KInS2 (space group P212121)
functional: r²SCAN+rVV10
bulk modulus: 29 GPa

SrPtSb-type BaPtAs
functional: r2SCAN
bulk modulus: 75 GPa

Na3 Nb1 O4 (space group P2/c, #13)
functional: r2SCAN
bulk modulus: 78 GPa

Ca3In2Te4 (space group P-3m1)
functional: r2SCAN
bulk modulus: 34 GPa

Co1 Pt1 (space group I4_1/amd, #141)
functional: r2SCAN
bulk modulus: 231 GPa

Al3 As4 K6 Na3 Sb2 (space group Ibam, #72)
functional: r²SCAN+rVV10
bulk modulus: 25 GPa

B2 C1 Pa1 (space group Cmmm, #65)
functional: r2SCAN
bulk modulus: 214 GPa

orthorhombic BaSiO3
functional: r2SCAN
bulk modulus: 61 GPa

Co1 Fe1 Pt7 (space group P312, #149)
functional: r2SCAN
bulk modulus: 247 GPa

Cl1 Ge1 Sc1 (space group P4/nmm, #129)
functional: r²SCAN+rVV10
bulk modulus: 69 GPa

B4 Ba1 C4 Gd1 (space group P4/mbm, #127)
functional: r2SCAN
bulk modulus: 150 GPa

Al1 Cu1 Ga1 Li1 S4 (space group I-4, #82)
functional: r2SCAN
bulk modulus: 67 GPa